Calculated properties

Crystal	Space group	Case	Functional	Result
(100) Ca2MoN3 surface	P-1	9.8 Å film	vdW-DF-C09	calculated minimum direct band gap 1.061 eV
TaNbWAl9	Fmm2	Zn substituting for Al (next to 8 Al, 2 Nb, 1 Ta and 1 W), 1 in 27	DFT-r2SCAN	electronic density of states near the Fermi level (within about 0.4 eV) 0.242 states/eV per atom